First-principles data

tantalum hemicarbide (Ta<sub>2</sub>C) (P-3m1), Re-on-Ta substitution (ReTa)
functional: r2SCAN
Bader charge of Re: -0.16 e
magnetic moment of Re: 0 μB
relaxation volume: -3.3 Å³
shortest Re-C distance: 2.15 Å

molybdenum phosphide (MoP) (P-6m2), Re-on-Mo substitution (ReMo)
functional: r2SCAN
Bader charge of Re: 0.38 e
magnetic moment of Re: 0 μB
relaxation volume: -1.3 Å³
shortest Re-P distance: 2.44 Å
shortest Re-Mo distance: 3.17 Å